Q: What does r²SCAN+D3(BJ) give for Fr2AsOCl4F (I4mm) (remark: doubtful: it includes the strain energy of another functional's geometry)?
A: The mixing energy relative to Fr2AsOF5 and Fr2AsOCl5 in the I4mm structure is 6.992 meV/atom.

Q: What does PET-MAD-S 1.6 (machine-learned potential) give for Fr2AsOClF4 (I4mm) (remark: doubtful: the cell and its end members may not have kept one structure)?
A: The mixing energy relative to Fr2AsOF5 and Fr2AsOCl5 in the I4mm structure is 28.97 meV/atom.